ωB97X-D3(BJ) run on the gas-phase protolysis NbCl5 + CH3C(O)OH → Nb(CH3C(O)O)Cl4 + HCl finished: d(Nb–O) of the new bond in the first product = 2.14 angstrom, first-product Mayer bond order for the newly created Nb–O bond = 1.19, Hirshfeld partial charge on the Nb atom of the first product = 0.78 e, interatomic distance R(H-Cl) of the newly created bond in the second product = 1.28 angstrom, Mayer bond order of the new H-Cl bond in the second product = 0.99
DFT-r2SCAN run on BAs (F-43m) with Si on 6.25% of the As sites (2.3×10²¹ cm⁻³), periodic array of neutral dopants, at the undoped r2SCAN lattice, no spin-orbit coupling (remark: not checked against measurements) finished: hole–dopant scattering potential (rms matrix element × cell volume) for states 0.93 Å⁻¹ apart and 0.52 eV from the band edge = 57 eV Å³
r²SCAN molecular dynamics run on initially bare Ru(0001), then modified (added Cl: 4.0 per nm²), recoil ejection of RuCl from the surface, kick along the outward normal to the group fragment of 1 Ru and 1 Cl as a whole with ligands that it shared with its neighbours, which has 9 Ru-Ru and 2 Cl-Ru bonds to the surface and whose Ru lies 1.95 Å below the highest atom, 0.76 nm² cell at 0 K, one trajectory after a recoil of 9.425 eV finished: rise of the fragment of 1 Ru and 1 Cl (at 154.68 fs) = 3.54 Å, rise of the fragment of 1 Ru and 1 Cl (at 199.32 fs) = 4.02 Å, rise of the fragment of 1 Ru and 1 Cl (at 257.37 fs) = 4.51 Å
DFT-r2SCAN run on O1 Zn1, (Al_Zn + Sn_Zn) complex, charge +1, Cs symmetry, local vibrational mode: the 5th highest of 7, in a phonon gap (remark: its lab check passed, but had no case like this; the structure may be metastable in r2SCAN) finished: ν_harm = 329 1/cm
DFT-r2SCAN run on amorphous indium gallium zinc oxide with an atomic ratio of In:Ga:Zn = 3:2:1, Ga atom (bonded to 5 O; 3.70 Å from the defect) at an O vacancy holding one H (charge +1; as H on metal; the missing O was bonded to 2 In, 1 Ga and 1 Zn; nearest metals Ga at 1.9 Å, Zn at 2.1 Å, In at 2.3 Å, In at 2.7 Å and In at 3.2 Å) (remark: such values missed their lab check; a learned potential made the glass) finished: C_Q (e²qQ/h) of ⁷¹Ga = 26.3 MHz, asymmetry parameter η of the electric field gradient tensor = 0.56
ωB97M-V/SMD//B3LYP-D4 run on the aqueous oxidation of the Ga-As bond of GaCl2(H2O)-AsH2 (a cluster model of GaAs) by Br2, 3 further explicit waters, etchant at 1 mol/L, multistep oxidation (remark: this method missed its lab check; the change with temperature is unreliable; the metal has fewer neighbors than in many solids, so may react far more easily than its film; the metal may hold too few waters; ωB97M-V's barriers on metals are below measured ones) finished: Gibbs free energy barrier at 80 °C (largest rise from the reactants or any preceding minimum) = 20.2 kJ/mol, log10 k (Eyring, per bond, k in s⁻¹, 80 °C, 1 M etchant) = 9.9
RPBE on r²SCAN geometries run on C1 Mo1 in #187, vacancy-mediated migration of cadmium, substitutional on the C site, paired with a C vacancy, chemical potentials limited by the elemental phases or spontaneous vacancy formation, competing compounds neglected (remark: the same calculation in r2SCAN missed its lab check; an upper bound; diffusion in real samples may be far faster) finished: E_a for diffusion, equilibrium c_v, Mo-rich = 3.28 eV, E_a for diffusion, equilibrium c_v, C-rich = 3.65 eV
rev-vdW-DF2 run on GaAs(110) (bare), band of the antisymmetric C-H stretch of CH3 bonded to N (the higher in wavenumber of 2 such; 2 modes per cell) at the reacting site after the step SiMe3(NMe2) → SiMe3* + NMe2*, cell area 1.4 nm² (remark: the product may have lower forms) finished: avg. bond length (stretching bonds) = 1.103 angstrom
r²SCAN+rVV10 run on Br/Mo(100) with 1.3 Br atoms nm⁻² adsorbed on the originally clean surface, 0.79 nm² surface cell (remark: a rebuilt layer, which a real surface needn't reach; r2SCAN+rVV10's magnetism here may be an artefact) finished: initial-state mean Bader charge of the surface molybdenum atoms that go on to bond 1 added Br = -0.10 e, mean Bader charge of surface Mo bonded to 1 added Br, after modification = 0.04 e, initial mean bond distance to back-bonded Mo neighbours, intact bonds, for surface Mo that takes up 1 added Br = 2.713 angstrom, mean Mo–Mo back-bond length after modification, intact back bonds of surface Mo bonded to 1 added Br = 2.827 angstrom
RPBE run on Ge dangling bond back-bonded to three Ge atoms near the SiO2/Ge(001) interface, 0.7 Å into the Ge from interface 1, total charge 0, reaction: Ge• + NH3 → Ge-NH2 + H (remark: one path at one site in one model; the released atom ends up bonded, not free; the bonds that change differ from those named; the end differs between HSE06 and r2SCAN; not checked against measurements) finished: E_TS − E_FS = 0.99 eV
r²SCAN with HSE06 band edges run on rhombohedral YOF in R-3m, P on F's site, in the growth that favours it most, with chemical potentials relative to the elements of -0.05 eV for P and -4.93 eV for F (remark: an unsure finite-size correction; not checked against measurements) finished: formation energy (E_F = E_g/2) = 4.74 eV
r²SCAN with HSE06 band edges run on ordered Mg0.5Zn0.5O in #26, Ni_Zn, atomically ordered alloy (remark: such peaks were too low in GaN; this method missed its lab check on levels) finished: emission peak energy for radiative electron capture in charge state +1 = 1.13 eV